DFT results

## low-density a-InGaZnO4 (ρ = 5.53 g/cm³), O atom (neighbours Ga at 1.86 Å (which has 4 O), Ga at 1.88 Å (4 O), In at 2.13 Å (5 O)), defect-free, quenched sample 4, 1 eV broadening, energy scale calibrated to ZnO's measured peak
LAK with a full core hole on r²SCAN geometries results
remark: such values missed their lab check; a learned potential made the glass
leading-edge position of the O K-edge XAS at σ_abs = 0.25 Mb: 532.70 eV
centroid energy of the O K-edge absorption spectrum between 528 and 548 eV: 538.25 eV
O K-edge absorption peak energy (single peak): 535.6 eV